DFT results

Compound	Space group	System	Theory	Remark	Result
w-boron nitride	-	carbon dopant on a nitrogen site (CN)	r2SCAN with HSE06 band edges	-	zero-phonon line for electron capture in charge state 0 5.36 eV; Franck–Condon relaxation energy on electron trapping by the 0 charge state 0.33 eV; mean phonon energy ħω for electron capture at q = 0 135 meV; lower bound on the electron–phonon coupling strength (Huang–Rhys S) for electron capture at defect charge 0 2.4; classical activation energy for non-radiative electron capture by a centre of charge 0 19.16 eV; emission peak energy for radiative electron capture in charge state 0 5.03 eV
In2Te2Se	Cc	interstitial Te	r2SCAN+rVV10 with HSE06 band edges	-	zero-phonon line for electron capture in charge state +1 0.96 eV; Franck–Condon relaxation energy on electron trapping by the +1 charge state 0.24 eV; mean phonon energy ħω for electron capture at q = +1 13 meV; lower bound on the electron–phonon coupling strength (Huang–Rhys S) for electron capture at defect charge +1 18.4; classical activation energy for non-radiative electron capture by a centre of charge +1 0.54 eV; emission peak energy for radiative electron capture in charge state +1 0.72 eV
wurtzite AlN	P63mc	Au on Al's site	HSE06	-	zero-phonon line for electron capture in charge state -1 2.81 eV; Franck–Condon relaxation energy on electron trapping by the -1 charge state 0.69 eV; mean phonon energy ħω for electron capture at q = -1 73 meV; lower bound on the electron–phonon coupling strength (Huang–Rhys S) for electron capture at defect charge -1 9.4; classical activation energy for non-radiative electron capture by a centre of charge -1 1.62 eV; emission peak energy for radiative electron capture in charge state -1 2.12 eV
CdZn4Se5	R3m	Cr on Zn's site, site 3a at 0 0 0.8	r2SCAN with HSE06 band edges	further charges may be stable	zero-phonon line for electron capture in charge state +1 1.37 eV; Franck–Condon relaxation energy on electron trapping by the +1 charge state 0.29 eV; mean phonon energy ħω for electron capture at q = +1 23 meV; lower bound on the electron–phonon coupling strength (Huang–Rhys S) for electron capture at defect charge +1 12.5; classical activation energy for non-radiative electron capture by a centre of charge +1 1.02 eV; emission peak energy for radiative electron capture in charge state +1 1.08 eV
YAl3N4	Cm	C on N's site, site 2a at 0.57 0 0.27	r2SCAN with HSE06 band edges	-	ZPL (h⁺ capture at q = -1) 2.26 eV; reorganisation energy λ for hole capture by a centre of charge -1 0.56 eV; mean phonon energy ħω for hole capture at q = -1 67 meV; lower bound on the electron–phonon coupling strength (Huang–Rhys S) for hole capture at defect charge -1 8.4; classical barrier height E_b for nonradiative h⁺ capture at q = -1 1.28 eV; vertical emission energy for radiative hole capture by the -1 state 1.70 eV
alpha-silicon nitride	P31c	silicon vacancy (VSi), site 6c at 0.08 0.51 0	r2SCAN with HSE06 band edges	further charges may be stable	ZPL (h⁺ capture at q = -3) 3.57 eV; reorganisation energy λ for hole capture by a centre of charge -3 1.81 eV; mean phonon energy ħω for hole capture at q = -3 28 meV; lower bound on the electron–phonon coupling strength (Huang–Rhys S) for hole capture at defect charge -3 63.8; classical barrier height E_b for nonradiative h⁺ capture at q = -3 0.43 eV; vertical emission energy for radiative hole capture by the -3 state 1.76 eV
Ti3WP6O24	R3	chlorine dopant on an oxygen site (ClO), site 9b at 0.18 0.72 0.83	r2SCAN with HSE06 band edges	further charges may be stable	ZPL (h⁺ capture at q = 0) 2.90 eV; reorganisation energy λ for hole capture by a centre of charge 0 0.81 eV; mean phonon energy ħω for hole capture at q = 0 114 meV; lower bound on the electron–phonon coupling strength (Huang–Rhys S) for hole capture at defect charge 0 7.1; classical barrier height E_b for nonradiative h⁺ capture at q = 0 1.33 eV; vertical emission energy for radiative hole capture by the 0 state 2.08 eV
Li2CdSnS4	Pmn21	Sn on Li's site	r2SCAN with HSE06 band edges	-	zero-phonon line for electron capture in charge state +2 1.99 eV; Franck–Condon relaxation energy on electron trapping by the +2 charge state 0.66 eV; mean phonon energy ħω for electron capture at q = +2 30 meV; lower bound on the electron–phonon coupling strength (Huang–Rhys S) for electron capture at defect charge +2 21.8; classical activation energy for non-radiative electron capture by a centre of charge +2 0.67 eV; emission peak energy for radiative electron capture in charge state +2 1.33 eV